{"formula": "Sr2TlTaO6", "sg": "Fm-3m", "xc": "PBEsol", "average high-frequency dielectric constant": 4.939, "long-wavelength refractive index n_∞ averaged over polarisation directions": 2.223, "refractive index difference n_e − n_o": 0.000}
{"formula": "Al4PAs3", "sg": "Amm2", "xc": "PBEsol", "bulk elastic modulus [GPa]": 76}